First-principles data

(010)-oriented monoclinic Rb2HOBr surface (#11), 8.8 Å film
functional: HISS
CBM depth below vacuum: 1.1 eV

monoclinic ZrS2Br2 (#12), two-dimensional (2D) nanosheet, 3 layers
functional: HISS
CBM depth below vacuum: 4.3 eV

(110)-oriented tetragonal In2AsBi surface (#122), 6.9 Å film
functional: TASK
CBM depth below vacuum: 3.7 eV

monoclinic MnZnF4 (manganese zinc fluoride) (#14), (010) facet, 7.2 Å film
functional: DFT (r2SCAN)
remark: not the ground state
CBM depth below vacuum: 4.0 eV

YWN3 (Pmc21), (010) surface, 17.7 Å film
functional: hybrid DFT (HSE06)
CBM depth below vacuum: 3.2 eV

CuTa2O6 (P-1), (001) surface, 11.9 Å film
functional: r²SCAN+D3(BJ)-ATM
remark: not the ground state
CBM depth below vacuum: 3.8 eV

monoclinic Mg2AgInSe4 (magnesium silver indium selenide) (#8), (010) facet, 6.4 Å film
functional: hybrid DFT (HSE06)
CBM depth below vacuum: 4.0 eV

ecandrewsite (ZnTiO3), (10-11) facet, 4.2 Å film
functional: HISS
CBM depth below vacuum: 2.3 eV

(100)-oriented orthorhombic K3F2Br surface (#71), 6.4 Å film
functional: hybrid DFT (HSE06)
CBM depth below vacuum: 1.2 eV

trigonal La2GeI2 (#164), two-dimensional (2D) nanosheet, 3 layers
functional: rVV10
CBM depth below vacuum: 4.6 eV

In2Te5 (C2/m), sheet, 2 layers
functional: mTASK
CBM depth below vacuum: 3.5 eV

Bi2S3 (R-3c), (0001) surface, 12.4 Å film
functional: vdW-DF3-opt2
CBM depth below vacuum: 3.7 eV

CuC4N2H4Cl2 (C2/m), sheet, 2 layers
functional: BEEF-vdW
CBM depth below vacuum: 5.3 eV

RaCrS2 (radium chromium sulfide), (001) surface slab, about 9 Å thick (on the ordered crystal's own axes)
functional: hybrid DFT (HSE06)
remark: doubtful
CBM depth below vacuum: 2.6 eV

BiIn3Te6 (bismuth indium telluride), two-dimensional (2D) nanosheet
functional: HISS
CBM depth below vacuum: 4.3 eV

(010)-oriented monoclinic In2B2As3Sb surface (#8), 3.7 Å film
functional: HSEsol
remark: doubtful: this k-mesh is coarse for a metal
CBM depth below vacuum: 3.8 eV

Sr2FeTaO6 (strontium iron tantalum oxide), (010) surface slab, about 11 Å thick
functional: DFT (r2SCAN)
remark: not the ground state
CBM depth below vacuum: 4.2 eV

(010)-oriented orthorhombic CdSiN2 surface (#33), 13.3 Å film
functional: DFT (PBEsol)
CBM depth below vacuum: 4.2 eV

AuTe2Cl (Cm), (010) surface, 8.0 Å film
functional: hybrid DFT (HSE06)
CBM depth below vacuum: 5.5 eV

monoclinic Bi2SbGaTe6 (#6), two-dimensional (2D) nanosheet, 1 layer
functional: DFT (PBEsol)
CBM depth below vacuum: 4.9 eV

(001)-oriented orthorhombic CaGeO3 perovskite surface, 7.9 Å film
functional: SCAN+rVV10
CBM depth below vacuum: 4.4 eV

monoclinic Na4GaI5 (sodium gallium iodide) (#12), (100) facet, 13.1 Å film
functional: DFT (PBEsol)
CBM depth below vacuum: 2.2 eV

orthorhombic Ca2ZrO4 (calcium zirconium oxide) (#55), (010) facet, 14.7 Å film
functional: WC
CBM depth below vacuum: 0.9 eV

tetragonal NaAcPb2S4 (sodium actinium lead sulfide) (#139), (100) facet, 14.8 Å film
functional: DFT (PBEsol)
CBM depth below vacuum: 3.3 eV

α-SnO (P4/nmm), sheet, 2 layers
functional: rev-vdW-DF2
CBM depth below vacuum: 3.6 eV
expt.: SnO (P4/nmm): electron affinity 3.8 eV (printed film about 4 nm thick, UPS)

trigonal PtSnMoS6 (platinum tin molybdenum sulfide) (#149), two-dimensional (2D) nanosheet, 2 layers
functional: r²SCAN+rVV10
CBM depth below vacuum: 5.6 eV

monoclinic KSnFBr2 (#11), two-dimensional (2D) nanosheet, 1 layer
functional: rVV10
CBM depth below vacuum: 3.0 eV

(100)-oriented monoclinic MgBiS2Br surface (#12), 6.3 Å film
functional: DFT (r2SCAN)
CBM depth below vacuum: 3.9 eV

TiMn2S6 (titanium manganese sulfide), point defect V_S⁰ (next to 3 Mn) in a sheet, 27-atom cell
functional: HISS
remark: doubtful
CBM depth below vacuum: 6.1 eV

rhombohedral CdBr2 (cadmium bromide) (#166), two-dimensional (2D) nanosheet, 4 layers
functional: r²SCAN+D3(BJ)
CBM depth below vacuum: 4.0 eV

monoclinic Cs2BaI4 (cesium barium iodide) (#12), (010) facet, 10.1 Å film
functional: DFT (r2SCAN)
CBM depth below vacuum: 1.8 eV

Na2ZrTeO6 (R-3), (11-20) surface, 5.5 Å film
functional: DFT (PBEsol)
CBM depth below vacuum: 3.6 eV